Simulation summary

Within r²SCAN+rVV10//rev-vdW-DF2, the O-transfer step from adsorbed CFO to the Ru(0001) surface, CFO* → CF* + O* (remark: the same calculation in rev-vdW-DF2 missed its lab check) is found to have an activation barrier relative to the adsorbed reactant of 1.23 eV.
the H-transfer step from adsorbed SiHF$_2$ to the Mo(110) surface, SiHF$_2$* → SiF$_2$* + H* was studied in rev-vdW-DF2 (remark: this method missed its lab check), where its activation barrier relative to the adsorbed reactant equals 0.07 eV.